CeRhGa in Pnma
functional: r²SCAN
states at the Fermi level: 1.29 per eV per atom

KYCu2Sb2 in P-3m1
functional: r2SCAN+rVV10
states at the Fermi level: 0.19 per eV per atom